DFT results

Calculations on orthorhombic TaRuSi (space group Pnma) with DFT-PBE yield a formation energy per atom of -0.66 eV/atom. With DFT-HSE06, we obtain for monoclinic lithium tungstate (Li2WO4) (space group P2/c) a formation energy per atom of -2.25 eV/atom. Experiment gives Li2WO4 (R-3) a formation enthalpy of -1603 kJ/mol. Calculations on cubic RbTlCl2 (space group Fm-3m) with r2SCAN+rVV10 yield a formation energy per atom of -1.74 eV/atom. Calculations on cubic Lu2FeGa6 (space group Fm-3m) with DFT-PBE yield a formation energy per atom of -0.41 eV/atom. Calculations on trigonal CsLuO2 (space group P-3m1) with r2SCAN+rVV10 yield a formation energy per atom of -2.89 eV/atom. Calculations on monoclinic vanadium diiodide (VI2) (space group P2/m) with r2SCAN+rVV10 yield a formation energy per atom of -0.81 eV/atom. Experimentally, VI2 (CdI2 type, P-3m1) has a formation enthalpy of -63 kcal/mol (298 K). With DFT-HSE06, we obtain for Ca2TiGeO6 (space group P21/c) a formation energy per atom of -2.81 eV/atom. Calculations on hexagonal KZnN (space group P-6m2) with DFT-r2SCAN yield a formation energy per atom of -0.03 eV/atom.